Calculated properties

With DFT (r2SCAN), we obtain for Mg segregated at the Σ5 (310)[001] symmetric tilt grain boundary in fcc Ir (Ir substitutional site, 1.8 Å off the boundary plane, 1 solute/0.94 nm²) (remark: this method missed its lab check) a segregation energy from substitutional solution in bulk iridium (negative when the solute is bound) of 0.17 eV.